Simulation summary

Task: estimate the PBEsol result for PbZn3Se4 (R3m).
Answer: formation energy from the elements -0.53 eV/atom